First-principles data

Q: What does r²SCAN give for the recoil ejection of HfF from the surface of amorphous HfO2 with 6.7 OH per nm², then with OH replaced by F at 6.7 per nm² (kick along the outward surface normal applied to HfF as a unit, bridging ligands included, 4 Hf-O, 2 Hf-F and 1 F-Hf surface bonds, Hf 3.49 Å beneath the topmost atom, 1.19 nm² supercell, T = 0 K) (remark: not checked against measurements; a learned potential made the glass)?
A: The energy to remove a neutral HfF fragment to infinity without any relaxation is 21.75 eV.